Simulation summary

Crystal & Space group & Method & Remark & Highest zone-center phonon frequency [cm⁻¹] \\
\hline
rhombohedral Bi6NbO12 & R-3 & r2SCAN & has imaginary modes; without LO-TO splitting & 743 \\